Computed values

Task: estimate the r²SCAN+rVV10 on rescaled PBEsol geometries result for the type-B ledge (close-packed, with a triangular microfacet as its riser) on the (111)-oriented surface of cobalt disilicide (fluorite structure, unreconstructed, terrace ending in a whole Si-Co-Si layer, one layer high, from the vicinal (110) surface with terraces 4.3 Å wide, third lowest-energy edge termination in PBEsol at midway chemical potentials, whose least coordinated atom is Co with 4 neighbours, with 1 fewer Si atom per period than the crystal and its terraces would have) (remark: this method missed its lab check).
Answer: step energy per repeat unit at the midpoint of the pure-element chemical potential limits 1750 meV, step formation energy β per unit length (chemical potentials halfway between the elemental limits) 466.3 meV/Å, step formation energy per period in the Co-rich limit (μ_Co of pure Co) 1426 meV and step formation energy per period in the Si-rich limit (μ_Si of pure Si) 2074 meV

Task: estimate the r²SCAN+rVV10 on rescaled PBEsol geometries result for the step along [001] on the (110) surface of W [Im-3m] (unreconstructed, one layer high, from the vicinal (320) surface with terraces 11.2 Å wide) (remark: this method missed its lab check).
Answer: step energy per repeat unit along the edge 1018 meV and step energy per unit length 321.2 meV/Å

Q: What does RPBE on rescaled PBEsol geometries give for the surface step with line direction [1$\bar{1}$1] on the (110) plane of molybdenum disilicide (C11b structure, unreconstructed, one layer high, from the vicinal (3 2 -1) surface with terraces 9.8 Å wide, lowest-energy edge termination in PBEsol at midway chemical potentials, whose least coordinated atom is Si with 5 neighbours, stoichiometric) (remark: the same calculation in r2SCAN+rVV10 missed its lab check)?
A: The step energy per repeat unit along the edge is 391 meV and the step energy per unit length is 85.8 meV/Å.

Task: estimate the DFT-PBEsol result for the A step (close-packed, with a square microfacet) on the (111) surface of Rh [Fm-3m] (unreconstructed, one layer high, from the vicinal (335) surface with terraces 8.5 Å wide) (remark: the same calculation in r2SCAN+rVV10 missed its lab check).
Answer: step energy per repeat unit along the edge 562 meV and step energy per unit length 210.4 meV/Å

Task: estimate the RPBE on rescaled PBEsol geometries result for the surface step with line direction [010] on the (100) plane of molybdenum [Im$\bar{3}$m, No. 229] (unreconstructed, one layer high, from the vicinal (301) surface with terraces 4.7 Å wide) (remark: the same calculation in r2SCAN+rVV10 missed its lab check; not converged with the slab's thickness or the k-mesh).
Answer: step energy per repeat unit along the edge 56 meV and step energy per unit length 17.5 meV/Å

Task: estimate the LDA on rescaled PBEsol geometries result for the A-type step on the (111) surface of nickel disilicide (fluorite structure, unreconstructed, terrace ending in a whole Si-Ni-Si layer, one layer high, from the vicinal (112) surface with terraces 8.8 Å wide, lowest-energy edge termination in PBEsol at midway chemical potentials, whose least coordinated atom is Si with 5 neighbours, stoichiometric) (remark: the same calculation in r2SCAN+rVV10 missed its lab check).
Answer: step energy per repeat unit along the edge 840 meV and step energy per unit length 221.6 meV/Å

Q: What does RPBE on rescaled PBEsol geometries give for the step along the [1$\bar{2}$10] direction, of the type produced by an offcut toward (10$\bar{1}$0), on the (10$\bar{1}$1)-oriented surface of ruthenium metal [P6$_{3}$/mmc, No. 194] (unreconstructed, terrace ending in a close pair of planes, one layer high, from the vicinal (30-32) surface with terraces 13.4 Å wide, lowest-energy edge termination in PBEsol, whose least coordinated atom is Ru with 8 neighbours) (remark: the same calculation in r2SCAN+rVV10 missed its lab check; depends on the convention for the terraces' area, here their perpendicular projection)?
A: The step energy per repeat unit along the edge is 247 meV and the step energy per unit length is 90.6 meV/Å.

Task: estimate the RPBE on rescaled PBEsol geometries result for the A-type step on the (111) surface of elemental silver [Fm$\bar{3}$m, No. 225] (unreconstructed, one layer high, from the vicinal (557) surface with terraces 14.1 Å wide) (remark: the same calculation in r2SCAN+rVV10 missed its lab check; not converged with the slab's thickness or the k-mesh).
Answer: step energy per repeat unit along the edge 141 meV and step energy per unit length 47.5 meV/Å